Y2Ga (#140) by r2SCAN → density of states within about 0.2 eV of the Fermi level 1.318 states/eV per atom, Drude plasma energy (mean over directions) 3.035 eV, Drude plasma energy (in the basal plane) 2.473 eV, Drude plasma energy (along c) 3.926 eV, resistivity times mean free path, ρλ (mean over directions) 17.17 10⁻¹⁶ Ω m², resistivity times mean free path, ρλ (in the basal plane) 20.65 10⁻¹⁶ Ω m²
LuHBr (R-3m), on the lattice of LuHCl by r2SCAN+D3(BJ) → density of states within about 0.2 eV of the Fermi level 0.117 states/eV per atom
Hf3Si2 (#127), ε_biax = +1% in the (001) plane by r2SCAN → density of states within about 0.2 eV of the Fermi level 0.649 states/eV per atom, energy relative to the unstrained cell 3.048 meV/atom, mean in-plane stress, positive in tension 2.473 GPa
Sc5Co4Ni (#123) by PBEsol+SOC → density of states within about 0.2 eV of the Fermi level 0.533 states/eV per atom, largest spin moment on one atom 0.557 μB, largest orbital moment on one atom, in size 0.029 μB
BePbGe2P4 (#82), in the BeCdGe2P4 lattice by LDA → density of states within about 0.2 eV of the Fermi level 0.484 states/eV per atom
B19 CdAu (#51) by PBEsol → density of states within about 0.2 eV of the Fermi level 0.302 states/eV per atom, mean Fermi velocity 11.65 10⁵ m/s, Drude plasma energy (mean over directions) 8.811 eV, resistivity times mean free path, ρλ (mean over directions) 8.928 10⁻¹⁶ Ω m²
Co2NiAl2 (R3m) by HSE06 → density of states within about 0.2 eV of the Fermi level 0.345 states/eV per atom, spin polarisation near the Fermi level -39.85 %, largest spin moment on one atom 1.927 μB
ZrAl2Ga (#139) by LDA → density of states within about 0.2 eV of the Fermi level 0.301 states/eV per atom, mean Fermi velocity 6.812 10⁵ m/s, shear modulus (Hill average) 87.30 GPa, Young's modulus (Hill average) 208.7 GPa, elastic constant C11 204.0 GPa, elastic constant C12 111.1 GPa
Pd5CdSe (#123), in the Pd5InSe lattice by r2SCAN → density of states within about 0.2 eV of the Fermi level 0.303 states/eV per atom
MoNbW2C2 (Pm) by OFR2 → density of states within about 0.2 eV of the Fermi level 0.413 states/eV per atom
NdNi4Ag (#216) by PBEsol+SOC (remark: doubtful: the run may have ended in a false, metastable or unconverged electronic or spin state) → density of states within about 0.2 eV of the Fermi level 2.825 states/eV per atom, largest spin moment on one atom 0.018 μB
IrN2 (#58) by r2SCAN → density of states within about 0.2 eV of the Fermi level 0.359 states/eV per atom